First-principles data

| Compound | Symmetry | experiment | Method | Result |
|---|---|---|---|---|
| B2AsP | I-42d | - | r2SCAN | refractive index n<sub>⊥</sub> for polarisation normal to c 3.022; index of refraction for c-polarized light 3.017 |
| MgBeO2 | Pna21 | - | r2SCAN | n (E ∥ a) 1.697; refractive index for light polarized along the b axis 1.694; index of refraction for c-polarized light 1.706 |
| Ba<sub>5</sub>P<sub>2</sub>OS | Cmc2<sub>1</sub> | - | r2SCAN | n (E ∥ a) 2.622; refractive index for light polarized along the b axis 2.542; index of refraction for c-polarized light 2.567 |
| BaCaMgSbAs | Cmc2<sub>1</sub> | - | r²SCAN and r²SCAN+rVV10 | n (E ∥ a) 2.938; refractive index for light polarized along the b axis 2.944; index of refraction for c-polarized light 2.874 |
| PbZrO<sub>3</sub> | P4mm | PbZrO3 (Pbam): refractive index = 2.2 (at 589 nm, greatest principal value), refractive index = 2.18 (at 589 nm, middle principal value) | r2SCAN | refractive index n<sub>⊥</sub> for polarisation normal to c 2.375; index of refraction for c-polarized light 2.314 |
| IrSbS | Pca2<sub>1</sub> | - | r2SCAN | n (E ∥ a) 3.779; refractive index for light polarized along the b axis 3.776; index of refraction for c-polarized light 3.797 |
| InS | R3m | - | r2SCAN | refractive index n<sub>⊥</sub> for polarisation normal to c 3.131; index of refraction for c-polarized light 3.327 |
| Ca<sub>2</sub>MgSb<sub>2</sub> | Cmc2<sub>1</sub> | - | r²SCAN and r²SCAN+rVV10 | n (E ∥ a) 3.048; refractive index for light polarized along the b axis 3.060; index of refraction for c-polarized light 3.009 |
| Ba2YInS5 | Cmc21 | - | r²SCAN and r²SCAN+rVV10 | n (E ∥ a) 2.349; refractive index for light polarized along the b axis 2.296; index of refraction for c-polarized light 2.285 |
| AgScV<sub>2</sub>O<sub>7</sub> | C2 | - | r2SCAN | refractive index n for polarisation along θ = 64° from z, φ = 180° from x 2.097; refractive index for light polarized along the b axis 2.100; refractive index n for polarisation along θ = 26° from z, φ = 0° from x 2.225 |
| NaMg<sub>4</sub>V<sub>3</sub>O<sub>12</sub> | I-42d | - | r2SCAN | refractive index n<sub>⊥</sub> for polarisation normal to c 1.883; index of refraction for c-polarized light 1.811 |
| AgCd<sub>2</sub>GaTe<sub>4</sub> | I-42m | - | r2SCAN | refractive index n<sub>⊥</sub> for polarisation normal to c 2.918; index of refraction for c-polarized light 2.913 |